Simulation summary

Task: estimate the r²SCAN result for BaNb2O3(PO4)2 (space group #155).
Answer: area-averaged γ of the equilibrium crystal shape (ECS) 0.84 J/m², largest {hkl} Wulff area fraction 42 %, ECS flatness 1.64, elongation of the equilibrium crystal shape 1, degree of sphericity of the equilibrium crystal habit 0.89 and E_form (5 nm NP) -2.767 eV/atom

Q: What does r2SCAN+rVV10 give for the (001) surface plane of LiTcO2F4 (space group #113)?
A: The ionisation energy I at the semilocal level is 9.22 eV and the χ (semilocal DFT) is 6.10 eV.

Q: What does r2SCAN+rVV10 give for TlTaO3 (space group Fd-3m)?
A: The magnetic moment per atom is 0.00 μB per atom.

Q: What does drift-diffusion with the PBEsol/HSE06 barrier give for TiN gate on 2.1 nm HfO2 over a 0.5 nm SiO2 interfacial layer (2 N incorporated in the O plane, 4 Hf in the contact plane, 2 of the second-plane sites vacant)?
A: The threshold voltage is -0.180 V and the channel charge density is 16.2 10¹²/cm².

Q: What does r2SCAN+rVV10 give for In2Te5(I)?
A: The exfoliation energy is 18.2 meV/Å^2 and the exfoliation energy excluding the vdW contribution is 6.0 meV/Å^2.

Task: estimate the HSE06+D3 result for TlPb2O2Br (space group #129).
Answer: computed band-gap energy 1.26 eV

Q: What does r2SCAN+rVV10 give for Ba2TeSe (space group R-3m)?
A: The magnetic moment per atom is 0.00 μB per atom.

Task: estimate the GGA-PBE result for the (211) surface plane of B2 YRh.
Answer: surface energy per unit area 1.37 J/m²

Task: estimate the HSE06 result for the mercury cadmium oxide HgCdO2 (space group #12).
Answer: computed direct gap E_g^dir 1.99 eV

Q: What does r²SCAN give for the Co-Pt-Cu compound Co2PtCu (space group #129)?
A: The formation energy is -0.07 eV/atom.

Task: estimate the r2SCAN+rVV10 result for the (0001) surface plane of radium beryllium oxide RaBe2O3 (space group #146).
Answer: surface energy per unit area 0.29 J/m²

Q: What does r2SCAN+rVV10 give for the sodium calcium antimonide NaCaSb (space group #216)?
A: The ρ is 3.11 g/cc, the energy relative to competing phases is 21 meV per atom and the crystal binding energy relative to isolated atoms is 2.99 eV/atom.